Computed values

- two-dimensional HfOBr2 monolayer with the NbOI2-type lattice, after relaxation of an initially polar structure: DFT (LDA) (remark: not checked against measurements; it has no polar well) VBM relative to the vacuum level above -6.754 eV, conduction band minimum relative to the top vacuum level -4.768 eV